Computed values

Calculations on an O-on-N substitution (site 2 of 2) in orthorhombic Mo4N3 (Imm2, orthorhombic) (11.1% O) with HSE yield a density of states within about 0.4 eV of the Fermi level of 0.295 states/eV per atom.
Calculations on CrSb3S8 (R-3m) with rev-vdW-DF2 yield a density of states within about 0.4 eV of the Fermi level of 0.303 states/eV per atom, a spin polarisation near the Fermi level of -9.23 % and a largest spin moment on one atom of 2.274 μB.
With AM05, we obtain for orthorhombic HfNb11 (Cmmm, orthorhombic) a density of states within about 0.4 eV of the Fermi level of 1.422 states/eV per atom.
Calculations on an As-on-Si substitution in trigonal SrPt2CuSi2 (P-3m1, trigonal) (1 in 8) with GGA-PBEsol (remark: doubtful: it relaxed to a cell whose proportions differ from the given one's by over 8%) yield a density of states within about 0.4 eV of the Fermi level of 0.368 states/eV per atom.
With PBEsol+U, we obtain for Pd substituting for Ga in α-AgGaO2 (R-3m) (1 in 7) a net spin moment of the cell of 0.926 μB and a largest spin moment on one atom of 0.464 μB.
Calculations on a Ge-on-Zn substitution (site 2 of 8) in trigonal zinc sulphide (ZnS) (P3m1, trigonal) (12.5% Ge) with WC (remark: doubtful: the cells may differ in a second way, such as a distortion that only some of them made, so their differences needn't come from the stated change) yield a computed widest gap near the Fermi level of 1.343 eV and a computed gap between filled and empty levels of 1.343 eV. In the lab, ZnS (sphalerite, F-43m) shows a band gap of 3.8 eV (p-type).
With LDA, we obtain for a neutral Cl vacancy defect (site 2 of 2) in orthorhombic CaInCl3 (Cmcm, orthorhombic) (30-atom cell, from the pure elements) (remark: doubtful: it includes the strain energy of another functional's geometry) a formation energy of 4.64 eV.
With HSE, we obtain for a neutral Se-on-Rh antisite (4-fold site) in tetragonal Rh5PdSe8 (I-4m2, tetragonal) (28-atom cell, from the pure elements) (remark: doubtful: it includes the strain energy of another functional's geometry) a formation energy of 1.58 eV.
With rev-vdW-DF2, we obtain for orthorhombic YIrGe (Pnma, orthorhombic) (remark: doubtful: it includes the strain energy of another functional's geometry) a formation energy of -0.88 eV per atom.
Calculations on an Au-on-Ag substitution in hexagonal SrAg2Al3 (P6/mmm, hexagonal) (1 in 12) with HSE yield a density of states within about 0.4 eV of the Fermi level of 0.235 states/eV per atom.
With r²SCAN+SOC, we obtain for tetragonal Ti2WSi2 (P4/mbm, tetragonal) a formation energy of -0.70 eV per atom.
With r²SCAN+D3(BJ), we obtain for a neutral Cu-on-Si antisite in orthorhombic tricopper silicide (Cu3Si) (Pmmn, orthorhombic) (32-atom cell, Si-rich) (remark: doubtful: it includes the strain energy of another functional's geometry) a formation energy of 0.41 eV.